Computed values

transition-state theory on ωB97M-V//r2SCAN+rVV10 run on α-cristobalite SiO2(101) with 4.9 single silanols per nm², reaction O-SiPh(OMe)2* + H2O + H2O → O-SiPh(OH)(OMe)* + MeOH + H2O (co-reactant's ligand exchange; following O-H* + SiPh(OMe)3 → O-SiPh(OMe)2* + MeOH; the grafted Si is bonded to one O of the surface), 1.63 nm² cell (remark: r2SCAN+rVV10 missed its lab check on barriers; a higher saddle may lie on the way; the products lie above the transition state) finished: base-10 logarithm of the rate constant (s⁻¹) at 100 °C, with the adsorbed state as the initial state = -5.1, base-10 logarithm of the rate constant (s⁻¹) at 200 °C, with the adsorbed state as the initial state = -1.7, base-10 logarithm of the rate constant (s⁻¹) at 300 °C, with the adsorbed state as the initial state = 0.6, base-10 logarithm of the rate constant (s⁻¹) at 400 °C, with the adsorbed state as the initial state = 2.2
rev-vdW-DF2 run on Ga substituting for one Mo atom at a depth of 1.4 Å in Mo(100) (remark: this method missed its lab check on pure metals) finished: E_form(Ga_Mo) with respect to GaH3(g) − 3/2 H2(g) and solid Mo = -1.12 eV
PBEsol run on polar orthorhombic (Pca21) ZrO2 with Lu on 12.5% of the cation sites and compensating vacancies on 3.12% of the O sites, no applied stress, random alloy modelled by one Zr28Lu4O62 SQS, single-domain, axis convention: 1 the longest axis, 3 parallel to P on the fluorite-referenced branch (remark: not checked against measurements; functionals disagree widely) finished: e33 = -0.51 C/m2
LAK on r2SCAN geometries run on a-In–Ga–Zn–O with cation ratio In:Ga:Zn = 1:1:4, O atom (bonded to 1 In and 3 Zn; 3.41 Å from the defect) at an O vacancy (charge +2; the missing O was bonded to 1 In and 3 Zn; nearest metals Zn at 2.0 Å, Zn at 2.3 Å, In at 2.4 Å, Zn at 2.6 Å and Zn at 3.3 Å) (remark: such values missed their lab check; a learned potential made the glass) finished: ¹⁷O NMR quadrupolar coupling parameter C_Q = 2.65 MHz
transition-state theory on ωB97M-V//r2SCAN+rVV10 run on amorphous HfO2 with 6.7 OH per nm², reaction O-[C4H12NSi]* + Hf(OtBu)4 → O-Hf(OtBu)3* + [C4H12NSi]OtBu (Hf(OtBu)4 = tetrakis(tert-butoxo)hafnium) at a full inhibitor layer of bis(dimethylamino)dimethylsilane (bound by SiMe2(NMe2)2 + H* → SiC4H12N* + C2H7N; 1.7 per nm²), 1.19 nm² cell, gas at 10 Pa (remark: not checked against measurements; crowded by its periodic images; from a constrained structure, not a true saddle; one patch of a glass that a learned potential made; the separated products may be too high; with estimated vibrations) finished: log10 of net reaction events per site per second at 150 °C, disregarding competing reactions = -15.6, log10 of net reaction events per site per second at 250 °C, disregarding competing reactions = -13.4, log10 of net reaction events per site per second at 350 °C, disregarding competing reactions = -12.0
r2SCAN+rVV10 run on single Au atom on free-standing ML 1T-SnS2 with a top-bottom S vacancy pair at the shortest possible separation (remark: this method missed its lab check) finished: E_bind at the most favourable binding site, free-atom reference, positive when bound = 3.00 eV, energy at the penetration transition state, referenced to the free atom = -2.12 eV, energy relative to bulk Au at its deepest site = 0.81 eV, saddle-point energy for Au permeation through the sheet, relative to bulk Au = 1.69 eV, lowest-energy-site energy with respect to an adatom on the pristine monolayer = -1.11 eV, ΔE_TS for passing through the sheet (ref. adatom on pristine sheet) = -0.23 eV
HSE06 (partly with r2SCAN force constants) + T-matrix and Boltzmann transport run on cubic AlP, Ge-on-P substitution (Ge_P), [defect] = 1×10²⁰ cm⁻³, q = -1, ignoring scattering from mobile carriers (remark: the same calculation in r2SCAN missed its lab check on dopants that give free carriers; the defect's scattering is probably a little low) finished: lattice thermal conductivity at 300 K with a boundary scattering length of 20 nm = 11.3 W/(m K), lattice thermal conductivity at 300 K with a boundary scattering length of 100 nm = 23.0 W/(m K), lattice thermal conductivity at 300 K with a boundary scattering length of 1000 nm = 39.6 W/(m K)
r2SCAN+rVV10 run on OH-terminated a-MoO3 (4.1 OH/nm²) as a model for molybdenum native oxide, reaction O-[C3H9Si]* + MoO2Cl2 → O-MoOCl2(O[C3H9Si])* at a full inhibitor layer of (dimethylamino)trimethylsilane (bound by SiMe3(NMe2) + H* → SiC3H9* + C2H7N; 2.7 per nm²), 1.46 nm² surface unit cell (remark: not checked against measurements; one patch of a glass that a learned potential made) finished: energy change of reaction from isolated reactants to adsorbed products = -0.38 eV